Simulation summary

amorphous WO3 with 4.1 OH per nm² (a model of tungsten's native oxide), reaction O-H* + Hf(NMe2)4 → O-Hf(NMe2)3* + HNMe2 (Hf(NMe2)4 = tetrakis(dimethylamido)hafnium) at a full inhibitor layer of 3-hexyne (bound by hexyne + H* → C6H11*; 2.7 per nm²), less one molecule per cell,, 1.46 nm² cell | r2SCAN+rVV10 (remark: not checked against measurements; one patch of a glass that a learned potential made; other bonds change too) | reaction energy (from the separated reactants to the adsorbed products) -1.51 eV | reaction energy (from the separated reactants to the separated products) -0.57 eV
clean Mo(110), (cyclopentadienyl)indium adsorbed on a full inhibitor layer of aniline (bound by aniline → C6H6N* + ½ H2; 2.6 per nm²), A = 1.54 nm², P = 10 Pa | transition-state theory on optB88-vdW//r2SCAN+rVV10 (remark: not checked against measurements; with estimated vibrations) | log10 of the equilibrium fractional coverage by the intact molecule, ignoring reactions (250 °C) -6.9
pristine TiN(100), reaction Ru(tmm)(CO)3 → Ru(tmm)(CO)2* + CO* (Ru(tmm)(CO)3 = tricarbonyl(trimethylenemethane)ruthenium) at a full inhibitor layer of diethyl sulfide (bound by Et2S → C2H5S* + C2H5*; 2.2 per nm²), less one molecule per cell,, A = 1.78 nm² per cell | r2SCAN+rVV10 (remark: not checked against measurements; from a constrained structure, not a true saddle) | transition-state energy (relative to the separated reactants) -0.70 eV | activation barrier (from the adsorbed state) 0.43 eV | shift of the transition-state energy by the inhibitor (inhibited less uninhibited surface, each at its best site) 0.07 eV
Si(100)-(2×1), with one H on each dimer atom, reaction MoO2(acac)2 → MoO2(acac)* + acac* (opening one of the surface's Si-Si bonds; MoO2(acac)2 = bis(acetylacetonato)dioxomolybdenum), 2.36 nm² cell, gas at 10 Pa | transition-state theory on optB88-vdW//r2SCAN+rVV10 (remark: r2SCAN+rVV10 missed its lab check on sticking probabilities; a higher saddle may lie on the way; an unconfirmed saddle; other bonds change too; the product can fall back, so it assumes a further step that takes 1 s; with estimated vibrations) | log10 of the net rate per site in s⁻¹, ignoring competing reactions (150 °C) -11.0 | log10 of the net rate per site in s⁻¹, ignoring competing reactions (250 °C) -11.7 | log10 of the net rate per site in s⁻¹, ignoring competing reactions (350 °C) -12.3 | log10 of the net rate per site in s⁻¹, ignoring competing reactions (450 °C) -12.8
clean Co(0001), reaction MoCl5 → MoCl4* + Cl* at a full inhibitor layer of butanal (bound by butanal → C4H7O* + ½ H2; 6.1 per nm²), A = 1.47 nm² per cell | r2SCAN+rVV10 (remark: not checked against measurements; an unconfirmed saddle; the adsorbed precursor is ionized, so this holds only at about one per cell; the inhibitors move aside, over an unknown barrier) | activation barrier (from the adsorbed state) 2.09 eV
clean Ru(0001), reaction Ir(MeCp)(chd) → C12H14Ir* + H* (by C-H scission; Ir(MeCp)(chd) = (1,3-cyclohexadiene)(methylcyclopentadienyl)iridium), A = 1.01 nm² per cell | RPBE//r2SCAN+rVV10 (remark: not checked against measurements) | reaction energy (from the separated reactants to the adsorbed products, with the surface annealed) -0.20 eV
a-HfO2 (6.7 OH nm⁻²) bearing Mo(cht)(CO)2* from Mo(cht)(CO)3 → Mo(cht)(CO)2* + CO, reaction Mo(cht)(CO)2* + H2 → Mo(cht)(CO)(H2)* + CO (with further changes of bonds), A = 1.19 nm² per cell | r2SCAN+rVV10 (remark: not checked against measurements; one patch of a glass that a learned potential made; the precursor's own reaction is doubtful; the reference surface relaxed to a lower form; the surface rearranged as it relaxed) | reaction energy (from the separated reactants to the adsorbed products) 1.50 eV
amorphous Si3N4 with 4.3 F and 4.3 NH per nm², reaction F* + Hf(OtBu)4 → OtBu* + HfF(OtBu)3 (Hf(OtBu)4 = tetrakis(tert-butoxo)hafnium), 1.16 nm² cell | r2SCAN+rVV10 (remark: its edge-sharing tetrahedra may be unusually reactive; one patch of a glass that a learned potential made; the slab has a lower form) | length of the new O-Si bond in the product 1.61 Å
a-Ta2O5 (4.7 OH/nm²), bis(cyclopentadienyl)dihydridomolybdenum adsorbed, A = 1.27 nm² per cell | rev-vdW-DF2//r2SCAN+rVV10 (remark: not checked against measurements; one patch of a glass that a learned potential made; the slab has a lower form) | molecular adsorption energy (negative if bound) -1.11 eV
w-CoO(0001) with a bridging OH density of 5.7 × 10¹⁴ cm⁻² (Co native oxide model), reaction Ru(PhEt)(Et-chd) → C16H21Ru* + H* (by C-H scission, and then H2O leaves to the gas, taking the surface's OH with it; Ru(PhEt)(Et-chd) = (1-ethyl-1,4-cyclohexadiene)(ethylbenzene)ruthenium), A = 1.40 nm² per cell | rev-vdW-DF2//r2SCAN+rVV10 (remark: not checked against measurements; this method nearly closes the oxide's gap) | reaction energy (from the separated reactants to the adsorbed products) -0.24 eV | reaction energy (from the separated reactants to the separated products) 0.62 eV | desorption energy of the gaseous product 0.87 eV
clean Cu(111), Si2Cl6 adsorbed on a full inhibitor layer of aniline (bound by aniline → C6H6N* + ½ H2; 5.4 per nm²), A = 1.48 nm² per cell | optB88-vdW//r2SCAN+rVV10 (remark: not checked against measurements) | molecular adsorption energy (negative if bound) -0.50 eV
Ge(100)-(2×1):H with one H per dimer atom, reaction MoO2Cl2 → MoO2Cl2* (in which the surface's Ge-Ge bond parts), A = 1.28 nm² per cell | optB88-vdW//r2SCAN+rVV10 (remark: not checked against measurements) | reaction energy (from the separated reactants to the adsorbed products, with the surface annealed) -0.56 eV
amorphous MoO3 with 4.1 OH per nm² (a model of molybdenum's native oxide), reaction O-H* + Ru(tmm)(CO)3 → O-Ru(CO)3(tmm·H)* (Ru(tmm)(CO)3 = tricarbonyl(trimethylenemethane)ruthenium) at a full inhibitor layer of aniline (bound by aniline + OH* → C6H6N* + H2O; 2.7 per nm²), 1.46 nm² cell | r2SCAN+rVV10 (remark: not checked against measurements; a surface atom is drawn up, over an unknown barrier; from a constrained structure, not a true saddle; one patch of a glass that a learned potential made) | transition-state energy (relative to the separated reactants) 0.67 eV | activation barrier (from the adsorbed state) 1.45 eV | shift of the transition-state energy by the inhibitor (inhibited less uninhibited surface, each at its best site) 0.62 eV
clean tetragonal W2N(001) with a β-Mo2N-type structure, tricarbonyl(trimethylenemethane)ruthenium adsorbed, A = 1.46 nm² per cell | r2SCAN+rVV10 (remark: the adsorbed molecule has a nearly broken bond; the slab has a lower form) | shortest distance from the molecule's C to the surface's W 2.13 Å | shortest distance from the molecule's O to the surface's W 2.09 Å | shortest distance from the molecule's Ru to the surface's N 2.44 Å | elongation of the molecule's most stretched Ru-C bond on adsorption 73 % | net Bader charge of the adsorbed molecule -2.90 e
a-SiO2 (4.1 OH/nm²), reaction O-H* + Y(MeCp)3 → O-Y(MeCp)2* + MeCpH (Y(MeCp)3 = tris(methylcyclopentadienyl)yttrium) at a full inhibitor layer of (dimethylamino)trimethylsilane (bound by SiMe3(NMe2) + H* → SiC3H9* + C2H7N; 2.8 per nm²), less one molecule per cell,, A = 1.45 nm² per cell | optB88-vdW//r2SCAN+rVV10 (remark: not checked against measurements; one patch of a glass that a learned potential made; the slab has a lower form) | transition-state energy (relative to the separated reactants) -0.41 eV | activation barrier (from the adsorbed state) 0.86 eV | shift of the transition-state energy by the inhibitor (inhibited less uninhibited surface, each at its best site) 0.71 eV | reaction energy (from the separated reactants to the adsorbed products) -1.18 eV | reaction energy (from the separated reactants to the separated products) -0.88 eV
clean Rh(111), reaction [C5H14NSi]* + Hf(NMe2)4 → NMe2* + [C5H14NSi]Hf(NMe2)3* (Hf(NMe2)4 = tetrakis(dimethylamido)hafnium) at a full inhibitor layer of (dimethylamino)trimethylsilane (bound by SiMe3(NMe2) → SiC5H14N* + ½ H2; 2.0 per nm²), A = 0.99 nm², P = 10 Pa | transition-state theory on rev-vdW-DF2//r2SCAN+rVV10 (remark: not checked against measurements; from a constrained structure, not a true saddle; its electronic state is in doubt; r2SCAN+rVV10's magnetism here may be an artefact; with estimated vibrations) | log10 of the rate constant of the reaction from the adsorbed state in s⁻¹ (250 °C) -28.7
hydroxylated monoclinic ZrO2(-111), with 4.5 bridging OH per nm², carrying the product of Ru(C6H6)(chd) → Ru(C6H6)* + chd, reaction Ru(C6H6)* + H2 → RuH(C6H6·H)*, A = 1.33 nm² per cell | ωB97M-V//r2SCAN+rVV10 (remark: not checked against measurements; the path runs on past a lower product) | reaction energy (from the separated reactants to the adsorbed products) -0.08 eV
pristine TiC(100), bis(cyclopentadienyl)ruthenium adsorbed, A = 1.21 nm² per cell | transition-state theory on r2SCAN+rVV10 (remark: not checked against measurements) | Arrhenius activation energy of molecular desorption (250 °C) 0.58 eV | log10 of the prefactor of molecular desorption in s⁻¹ (250 °C) 15.9 | log10 of the rate constant of molecular desorption in s⁻¹ (150 °C) 9.0 | log10 of the rate constant of molecular desorption in s⁻¹ (250 °C) 10.4 | log10 of the rate constant of molecular desorption in s⁻¹ (350 °C) 11.2 | log10 of the rate constant of molecular desorption in s⁻¹ (450 °C) 11.8
disordered RuO2 layer on Ru(0001), with 3.8 OH per nm² (a model of ruthenium's native oxide), H2 adsorbed on a full inhibitor layer of acetylacetone (enol) (bound by Hacac + OH* → C5H7O2* + H2O; 2.5 per nm²), 1.57 nm² cell | rev-vdW-DF2//r2SCAN+rVV10 (remark: r2SCAN+rVV10 missed its lab check on layers' densities and losses; its electronic state is in doubt; one patch of a glass that a learned potential made) | molecular adsorption energy (negative if bound) -0.10 eV
clean W(110), H2 adsorbed on a full inhibitor layer of butyl(dimethylamino)dimethylsilane (bound by SiMe2(nBu)(NMe2) → SiC8H20N* + ½ H2; 2.0 per nm²), A = 1.48 nm² per cell | transition-state theory on optB88-vdW//r2SCAN+rVV10 (remark: r2SCAN+rVV10 missed its lab check on layers' densities and losses) | Arrhenius activation energy of molecular desorption (250 °C) 0.03 eV | log10 of the rate constant of molecular desorption in s⁻¹ (150 °C) 10.7 | log10 of the rate constant of molecular desorption in s⁻¹ (250 °C) 10.8 | log10 of the rate constant of molecular desorption in s⁻¹ (350 °C) 10.8 | log10 of the rate constant of molecular desorption in s⁻¹ (450 °C) 10.8
clean tungsten-terminated WC(0001), reaction HfCl4 → HfCl3* + Cl* at a full inhibitor layer of (dimethylamino)trimethylsilane (bound by SiMe3(NMe2) → SiC4H12N* + CH3*; 1.1 per nm²), A = 0.88 nm², P = 10 Pa | transition-state theory on rev-vdW-DF2//r2SCAN+rVV10 (remark: not checked against measurements; with estimated vibrations) | Arrhenius activation energy of the reaction from the adsorbed state (250 °C) 0.13 eV | log10 of the rate constant of the reaction from the adsorbed state in s⁻¹ (250 °C) 11.8 | log10 of the reverse rate constant in s⁻¹ (250 °C) 12.4 | log10 of the forward rate per site in s⁻¹, ignoring the reverse reaction (250 °C) 4.1
clean Ta(110), full inhibitor layer of aniline (bound by aniline → C6H6N* + ½ H2), grafting density 2.4 molecules/nm², 1.23 nm² simulation cell | r2SCAN+rVV10 (remark: this method missed its lab check on layers' densities and losses) | mean reaction energy per molecule -3.74 eV
clean c-TaN(100), distorted, reaction aniline → NHPh* + H* (by N-H scission, with the H going to the surface's N), A = 1.54 nm², P = 10 Pa | transition-state theory on r2SCAN+rVV10 (remark: this method missed its lab check on sticking probabilities; a structure isn't fully relaxed; the ideal slab's distortion is peculiar to this cell; the product can fall back, so it assumes a further step that takes 1 s; with estimated vibrations) | log10 of the net rate per site in s⁻¹, ignoring competing reactions (150 °C) -5.0 | log10 of the net rate per site in s⁻¹, ignoring competing reactions (250 °C) -3.9 | log10 of the net rate per site in s⁻¹, ignoring competing reactions (350 °C) -3.2 | log10 of the net rate per site in s⁻¹, ignoring competing reactions (450 °C) -2.7
(0001) face of 4H-SiC with a single OH on every outermost silicon, reaction O-H* + Hf(MeCp)2Me(OMe) → O-Hf(MeCp)2(OMe)* + CH4 (Hf(MeCp)2Me(OMe) = methoxo(methyl)bis(methylcyclopentadienyl)hafnium), A = 0.98 nm² per cell | ωB97M-V//r2SCAN+rVV10 (remark: not checked against measurements; on the hexagonally stacked one of this polytype's two terraces) | reaction energy (from the separated reactants to the adsorbed products) -1.37 eV | reaction energy (from the separated reactants to the separated products) -1.16 eV | reaction energy (from the separated reactants to the separated products, with the surface annealed) -1.66 eV | desorption energy of the gaseous product 0.21 eV